Simulation summary

gallium oxide (space group C2/m, monoclinic), β-Ga2O3 structure, b < c < a, β = 104°, uniaxial strain perpendicular to (001), in-plane lattice parameters fixed / r²SCAN / d(Ga–O) of the most stretched bond at tensile strain ε = 0%: 2.078 Å / d(Ga–O) of the most stretched bond at tensile strain ε = 1.2%: 2.089 Å / d(Ga–O) of the most stretched bond at tensile strain ε = 3%: 2.104 Å / d(Ga–O) of the most stretched bond at tensile strain ε = 6%: 2.135 Å / d(Ga–O) of the most stretched bond at tensile strain ε = 7.5%: 2.158 Å / d(Ga–O) of the most stretched bond at tensile strain ε = 9%: 2.178 Å